Calculated properties

r²SCAN with HSE06 band edges run on Ba4O10Sn3 (No. 139), K at the Ba position (K_Ba), lattice site 4e (0, 0, 0.3), growth environment where the defect forms most readily finished: formation energy with Fermi level in mid gap = 0.61 eV